Computed values

HISS predicts that an As-site vacancy near the interface of Al₂O₃ atop As-terminated GaAs(001) (9.4 Å into the GaAs from interface 1, the upper As-terminated (001) face of GaAs against Al2O3, at a site bonded to 4 Ga) (remark: one site in one model; a metastable level in HSE06; the defect moves or rebonds away from this site; not converged with the cell's size; the same calculation in HSE06 missed its lab check) has a transition level above valence band of GaAs (-1/-2) of 1.49 eV and a transition level above valence band of GaAs (-2/-3) of 0.76 eV.